When interstitial B diffusion in Ti2CN (I4_1/amd) (along [001], the slowest diffusion direction) is calculated with PBEsol + harmonic transition-state theory on rescaled r²SCAN geometries and vibrations (remark: not checked against measurements; most of the impurity would be trapped at vacancies, so a measured diffusivity would be lower), the log₁₀[D(100 °C)/(m² s⁻¹)] is -25.5, the log₁₀[D(400 °C)/(m² s⁻¹)] is -17.0, the log₁₀[D(800 °C)/(m² s⁻¹)] is -13.1, the apparent activation energy of the diffusion coefficient at 400 °C is 1.40 eV and the common logarithm of the diffusion frequency factor D₀ in m²/s at 400 °C is -6.5. We ran ωB97M-V//ωB97X-D3(BJ) on the GeCl3CH3···In(CH3)2Cl product complex formed by gas-phase ligand exchange between GeCl4 and In(CH3)3 (calculated as a singlet) (remark: not checked against measurements) and found that its ΔH(298 K) relative to separated reactants is -148.6 kJ mol⁻¹. We ran DFT (PBEsol) on a lone niobium adatom on monolayer MoTe2 (adsorption only, no surface reaction) (remark: the same calculation in r2SCAN+rVV10 missed its lab check; rests on an intact structure that is metastable against reacting with the surface; the program warned about an electronic state) and found that its single-atom adsorption strength relative to the gas-phase atom (higher = more strongly bound) is 2.65 eV. We ran ωB97X-D3(BJ) on the vapor-phase conversion of Ta(CH3)3Cl2 and Zn(C2H5)2 into Ta(C2H5)(CH3)2Cl2 and Zn(C2H5)(CH3) by exchange of ligands and found that its new Ta–C bond length in the first product is 2.14 Å, its first-product Mayer bond order for the newly created Ta–C bond is 1.05, its Hirshfeld partial charge on the Ta atom of the first product is 0.66 e, its Zn-C distance (new bond, second product) is 1.94 Å, its Mayer bond order (MBO) of the newly formed Zn–C bond in the second product is 1.01 and its Hirshfeld charge of the zinc atom in the second product is 0.48 e. When a Ce atom occupying a Zn lattice site (Ce_Zn) in zincite (zinc oxide) (charge state +2) is calculated with r2SCAN meta-GGA, the Ce off-site displacement Δr is 0.19 Å. We ran r²SCAN+rVV10 on ZrO2 in space group Pca2₁ (No. 29) (lattice-matched to the polar phase's (011) plane under -3% biaxial strain, in its own preferred orientation by energy) (remark: not checked against measurements) and found that its energy relative to the polar o-phase (Pca2_1) film is 0.0 meV per formula unit. When the reaction Ir(hfac)(CO)2* → Ir(hfac)(CO)* + CO* on Ir(111) precovered with 5.6 CO per nm² (1.61 nm² cell, hfac: hexafluoroacetylacetonate) is calculated with rev-vdW-DF2, the transition-state Ir–C bond length for the bond being broken is 2.83 Å, the TS imaginary mode frequency with a frozen slab (absolute value) is 127 cm-1, the transition-state net Bader charge of the adsorbate is -0.64 e and the zero-point energy correction to the forward activation energy is -0.01 eV. When the first reaction intermediate in the aqueous-phase scission of the Si–N linkage of Si(NH2)3–NH2 (modelling SiNₓ) by F⁻ (1 further explicit water, etchant at 1 mol/L, associative path; at this point: adduct) is calculated with B3LYP-D4/C-PCM, the Si-N bond distance (bond to the leaving group) is 1.868 Å, the silicon–fluorine distance in the new bond is 1.806 Å and the angle θ between the newly formed bond and the bond to the leaving group (LG) is 178 °. When a B–Ca defect pair (B_Ga–Ca_Ga) in wurtzite gallium nitride (Cs geometry, charge q = 0) is calculated with HSE06 at r²SCAN's lattice, the smallest bond length r(B–N) at the defect centre is 1.442 Å. We ran RPBE//rev-vdW-DF2 on Ni(dmap)2 adsorbed on Ni/Si-terminated NiSi(111) precovered with 5.2 Cl per nm² (1.54 nm² cell, dmap: 1-dimethylamino-2-propoxide) (remark: the same calculation in rev-vdW-DF2 missed its lab check on clean surfaces; the layer rearranges into a higher form than its reference, and a lower one may exist; the search may have missed a lower arrangement of the layer) and found that its adsorption energy E_ads (negative = bound) is 0.37 eV. When interstitial indium near the interface between amorphous HfO2 and the underlying amorphous In3GaZn2O8 (5.3 Å into the amorphous HfO2 from interface 1, bonded to 6 O at charge +3, bonded to 1 Hf + 4 O at charge +1) is calculated with HSE06 hybrid DFT (remark: one site in one model; one charge is only metastable; includes a wider rearrangement of the stack; the defect moves or rebonds away from this site; not converged with the cell's size; its depth differs with its charge; this method missed its lab check), the thermodynamic charge-state transition energy (+3/+1) measured from the valence band top of amorphous HfO2 is 2.86 eV and the EC − Et (+3/+1, a-HfO2) is 2.69 eV. When the etch step (*N)2SiF2 + HCl(g) → (*N)SiClF2 + *NH (HCl breaking the Si-N back bond; once the site has reacted with 1 HF; the site also has a dative bond to *NH2) on β-Si3N4(0001) with OH and NH coverages of 6.0 and 6.0 nm⁻² (supercell cross-section 1.50 nm²) is calculated with HSE06-D3(BJ)//r²SCAN+rVV10 (remark: not checked against measurements; other bonds change too; the surface is metastable, as it has a lower form), the reaction energy E_rxn of product formation at the best site located, referenced to infinitely separated reactants is -1.12 eV. We ran rev-vdW-DF2 on MoCl4 adsorbed on Si-terminated Mo3Si(110) precovered with 14.8 H per nm² (cell cross-section 1.35 nm^2) (remark: this method missed its lab check on clean surfaces; an adsorbed state may be short-lived) and found that its adsorption energy E_ads (negative = bound) is -2.96 eV. We ran LAK on r²SCAN geometries on a Ga atom (bonded to 4 O; 3.50 Å from the defect) at an O vacancy with one H 3.9 Å away (charge -1; as H on metal; the missing O was bonded to 2 In and 1 Ga; the metals nearest to the vacant site are In at 1.6 Å, In at 2.0 Å, In at 2.9 Å, In at 3.5 Å and Ga at 3.5 Å) in low-density amorphous InGaZnO4 (5.24 g/cm³) (remark: such values missed their lab check; a learned potential made the glass; metals trap two of the electrons, and in HSE06 such forms are almost never as stable as charge +1) and found that its C_Q(⁷¹Ga) is -16.2 MHz. We ran rev-vdW-DF2 on an ordered monolayer of the phosphonic acid C12H27O3P (R-PO(OH)2 → RPO3H* + ½ H2, R = dodecyl) on bare RuAl(110) surface (coverage 3.19 molecules nm⁻², 2 per surface cell) (remark: this kind of calculation missed its lab check; r2SCAN+rVV10's magnetism here may be an artefact; such changes were mostly too negative) and found that its ΔΦ is -1.40 eV. When the reaction TaH(NH2)Cp2* → TaHCp2(NH)* + H* on N-terminated ε-TaN(10-11) is calculated with RPBE//rev-vdW-DF2 (remark: an adsorbate's ring lies on the surface, and has nearly left its metal), the barrier height from the adsorbed reactant to the transition state is 0.27 eV. We ran rev-vdW-DF2//r²SCAN+rVV10 on the etch reaction 1/2 Y2O3(s) + 3 CH3OH(g) → Y(OCH3)3(g) + 1.5 H2O(g) of Y2O3 in its bulk form (Ia-3) (remark: only r2SCAN+rVV10 has a lab check's verdict) and found that its overall reaction energy, normalized per atom removed is 2.60 eV. When a C atom (in CH3; bonded to 3 H, and to Si of the surface) of reacted GaMe3 (split into C2H6Ga (on Ge) and CH3 (on Si)) on p(2×2) asymmetric-dimer phase of clean Si0.5Ge0.5(100) (coverage 0.82 × 10¹⁴ cm⁻²) is calculated with HSE06 ΔSCF on r²SCAN+rVV10 geometries (remark: not checked against measurements; one random arrangement of the alloy; other products may be lower), the ΔBE(C 1s) vs. C bonded to 3 H and Ga in GaMe3(g) is -0.81 eV. When a shorted capacitor of polar (Pca21) Hf0.5Zr0.5O2 (001) on Ti-ended TiN(111) and under Ta(110) (8 cation planes thick, ordered alloy, rock-salt TiN and bcc Ta strained to fit the film, abrupt single-domain model, polarization counted from cubic fluorite, polarized away from the top interface) is calculated with TASK on r²SCAN+rVV10 geometries (remark: the same calculation in HSE06 missed its lab check; the film became distorted at an interface), the electron barrier Φe at the interface with negative bound polarization charge is 1.26 eV, the electron SBH at the interface on the head side of the polarization vector is 0.52 eV, the p-type Schottky barrier with polarisation pointing away from the interface is 4.04 eV and the Schottky barrier for holes ΦBp (P toward the contact) is 4.78 eV. When a C–Mg defect pair (C_Al–Mg_Al) in alpha-alumina (minimum-energy configuration at every charge state) is calculated with DD-r²SCAN (remark: not checked against measurements), the lowest eigenvalue of the elastic dipole tensor in charge state 0 (positive for lattice expansion) is 4.3 eV, the middle principal value of the elastic dipole tensor Pij at q = 0 (positive = expands the crystal) is 6.2 eV and the largest eigenvalue of the defect force-dipole tensor at charge 0 (positive when the defect expands the lattice) is 15.0 eV. We ran HSE06 hybrid DFT on interstitial H near the interface of HfO2 on Ge(001) (3.8 Å into the amorphous HfO2 from interface 1, the upper (001) face of Ge against HfO2, bonded to 1 O at charge +1, bonded to 3 Hf at charge -1, Fermi level at the VBM of Ge, against H2 molecules) (remark: one site in one model; includes a wider rearrangement of the stack; its depth differs with its charge; not checked against measurements) and found that its formation energy of the defect with charge q = +1 is -1.12 eV. We ran LC-ωPBE on an In dangling bond (back-bonded to two P and one O) near the Al2O3/In-terminated InP(001) interface (0.5 Å into the InP from interface 1, the upper cation-terminated (001) face of InP against Al2O3, total charge 0, reaction: In• + HCl → In-Cl + H) (remark: one path at one site in one model; not checked against measurements) and found that its ΔE_rxn (separated reactants → separated products) is 0.45 eV. When an O atom (bonded to 2 Ga and 1 Zn; 3.10 Å from the defect) at an O vacancy holding one H (charge +1; as H on metal; the missing O was bonded to 1 Ga and 2 Zn; nearest metals Zn at 2.0 Å, Ga at 2.1 Å, Zn at 2.3 Å, Ga at 2.9 Å and Ga at 3.2 Å) in amorphous gallium-zinc oxide (1:1 Ga:Zn) is calculated with HSE06 on r²SCAN geometries (remark: such values missed their lab check; a learned potential made the glass), the ¹⁷O quadrupole coupling C_Q (eQV_zz/h) is 5.54 MHz. When an isolated Zn adatom at the B-type step (triangular microfacet) on Ag(111) is calculated with DFT (PBEsol), the E_step − E_terrace (adatom at the lower step edge) is -0.508 eV.